{"formula": "double perovskite Ba2YBiO6", "sg": "Fm-3m", "case": "gap: HSE06, wavelength: 589, thickness: 500", "xc": "r2SCAN with spin-orbit coupling, by independent particles and with the shift to HSE06's gap, at 589 nm", "index of refraction at λ = 589 nm with spin–orbit interaction (if hν is below the direct bandgap)": 2.05, "SOC-included birefringence at 589 nm (if the photon energy is less than the direct gap)": 0.000}